Calculated properties

transition-state theory on HSE06-D3(BJ)//r2SCAN+rVV10 predicts that MoOCl4 adsorbed on amorphous SiO2 with 4.1 Si-CH3 groups/nm² (lateral cell area: 1.45 nm²) (remark: not checked against measurements; one patch of a glass that a learned potential made; the slab may have a lower form) has an Arrhenius activation energy of molecular desorption at 250 °C of 0.71 eV, a log10 k_des (k_des in s⁻¹) for desorption of the intact molecule at 150 °C of 8.3, a log10 k_des (k_des in s⁻¹) for desorption of the intact molecule at 250 °C of 10.0, a log10 k_des (k_des in s⁻¹) for desorption of the intact molecule at 350 °C of 11.1 and a log10 k_des (k_des in s⁻¹) for desorption of the intact molecule at 450 °C of 11.8.